Calculated properties

Calculations on gadolinium oxide (Gd<sub>2</sub>O<sub>3</sub>) [C2/m] with derived from displacements and Berry phases for the dielectric response (r2SCAN) yield a mean frequency of the polar vibrations of 126 cm⁻¹.
With derived from displacements and Berry phases for the dielectric response (r2SCAN+U), we obtain for calcium cobalt titanium oxide (CaCo<sub>3</sub>Ti<sub>4</sub>O<sub>12</sub>) [R3] a mean frequency of the polar vibrations of 118 cm⁻¹.